Calculated properties

DFT (r2SCAN) predicts that interstitial B atom in the vicinity of the SiO₂/Si₃N₄ interface (1.1 Å into the amorphous Si3N4 from interface 2, bonded to 1 N + 2 O at charge +3, bonded to 1 N + 1 O + 1 Si at charge -1) (remark: one site in one model; includes a wider rearrangement of the stack; its rebonding leaves an atom further out short of a bond; the defect moves or rebonds away from this site; the same calculation in HSE06 missed its lab check) has an effective U for charge state +2 of -1.05 eV and an effective U for charge state +1 of 2.04 eV.

hybrid DFT (HSE06) predicts that an interface-adjacent As vacancy in the Al₂O₃/In₀.₅Ga₀.₅As(001) heterostructure with a cation-terminated In₀.₅Ga₀.₅As surface (7.9 Å into the In0.5Ga0.5As from interface 1, the upper cation-terminated (001) face of In0.5Ga0.5As against Al2O3, at a site bonded to 2 Ga + 2 In) (remark: one site in one model; not converged with the cell's size; this method missed its lab check) has an effective U for charge state 0 of -0.08 eV and an effective U for charge state -1 of 0.47 eV.

DFT (r2SCAN) gives a Si vacancy near the interface of pseudomorphic Ge on Si(001) (7.5 Å into the Si from interface 1, at a site bonded to 4 Si) (remark: one site in one model; the same calculation in HSE06 missed its lab check) an effective U for charge state -1 of 0.09 eV.

r2SCAN+rVV10 predicts that sulfur on the oxygen site near the a-HfO₂/1L-MoS₂ interface (5.5 Å into the amorphous HfO2 from interface 2, at a site bonded to 3 Hf) (remark: one site in one model; not converged with the cell's size; its depth differs with its charge; the same calculation in HSE06 missed its lab check) has an effective U for charge state +3 of -0.47 eV, an effective U for charge state +2 of 1.28 eV and an effective U for charge state +1 of -0.88 eV.

TASK predicts that tungsten on the hafnium site near the a-HfO₂/1L-WS₂ interface (2.8 Å into the amorphous HfO2 from interface 1, at a site bonded to 6 O) (remark: one site in one model; not converged with the cell's size; the same calculation in HSE06 missed its lab check) has an effective U for charge state +1 of 0.86 eV.

hybrid DFT (HSE06) gives the Si vacancy near the interface of a SiO₂ layer on 4H-SiC(1-100) (1.0 Å into the 4H-SiC from interface 1, at a site bonded to 3 C + 1 O) (remark: one site in one model; the defect moves or rebonds away from this site; includes a wider rearrangement of the stack; this method missed its lab check) an effective U for charge state +1 of 0.70 eV and an effective U for charge state 0 of 0.67 eV.

DD-PBE0 gives a-InGaZnO₄ (cooled at 270 K/ps) with interstitial O (at a site where it rests at charge 0 as a peroxide ion, with O bonded to Zn at 2.00 Å, In at 2.07 Å, Ga at 2.30 Å, and O bonded to Ga at 1.95 Å, In at 2.31 Å, In at 2.56 Å) (remark: a learned potential made the glass; not checked against measurements, and a related check on crystals missed; a single hole may be bound too weakly; one site in one model; includes a lasting rearrangement of the glass) an effective correlation energy U of -0.49 eV.

hybrid DFT (HSE06) gives O interstitial in amorphous In-Ga-Zn-O (In:Ga:Zn = 1:3:6) (at a site where it rests at charge 0 as a peroxide ion, with O bonded to Zn at 1.96 Å, Zn at 1.98 Å, and O bonded to Zn at 2.01 Å, Zn at 2.07 Å) (remark: a learned potential made the glass; not checked against measurements, and a related check on crystals missed; a single hole may be bound too weakly; one site in one model; includes a lasting rearrangement of the glass) an effective correlation energy U of -0.75 eV.